{"compound": "Fe2O(PO4)", "space_group": "C2/c", "system": "element: Fe", "method": "PBEsol+U+V", "mean Hubbard parameter U from linear-response calculations [eV]": 6.89, "linear-response inter-site V averaged over the ligands [eV]": 1.12, "d character of the VBM (PBEsol+U+V) [%]": 30}
{"compound": "Sr2AlGeRu2O10", "space_group": "P2/c, #13", "system": "element: Ru", "method": "PBEsol+U+V", "mean Hubbard parameter U from linear-response calculations [eV]": 5.59, "linear-response inter-site V averaged over the ligands [eV]": 1.36, "d character of the VBM (PBEsol+U+V) [%]": 32}
{"compound": "MgTi3O6", "space_group": "Ia-3", "system": "element: Ti", "method": "PBEsol+U+V", "mean Hubbard parameter U from linear-response calculations [eV]": 5.61, "linear-response inter-site V averaged over the ligands [eV]": 1.11, "d character of the VBM (PBEsol+U+V) [%]": 73}
{"compound": "InFeCuO4", "space_group": "P2/m, #10", "system": "element: Fe", "method": "PBEsol+U+V", "mean Hubbard parameter U from linear-response calculations [eV]": 6.06, "linear-response inter-site V averaged over the ligands [eV]": 1.12, "d character of the VBM (PBEsol+U+V) [%]": 16}
{"compound": "IrTiMg2K4O6F6", "space_group": "I4/mmm, #139", "system": "element: Ir", "method": "PBEsol+U+V", "mean Hubbard parameter U from linear-response calculations [eV]": 4.99, "linear-response inter-site V averaged over the ligands [eV]": 1.39, "d character of the VBM (PBEsol+U+V) [%]": 18}
{"compound": "Sr2MgIrO6", "space_group": "I4/m", "system": "element: Ir", "method": "PBEsol+U+V", "mean Hubbard parameter U from linear-response calculations [eV]": 4.51, "linear-response inter-site V averaged over the ligands [eV]": 1.20, "d character of the VBM (PBEsol+U+V) [%]": 23}
{"compound": "Cu5FeSc6O13", "space_group": "P-6m2", "system": "element: Fe", "method": "PBEsol+U+V", "mean Hubbard parameter U from linear-response calculations [eV]": 6.35, "linear-response inter-site V averaged over the ligands [eV]": 1.32, "d character of the VBM (PBEsol+U+V) [%]": 77}
{"compound": "FeMnO3", "space_group": "P-1, #2", "system": "element: Fe", "method": "PBEsol+U+V", "mean Hubbard parameter U from linear-response calculations [eV]": 6.11, "linear-response inter-site V averaged over the ligands [eV]": 1.04, "d character of the VBM (PBEsol+U+V) [%]": 24}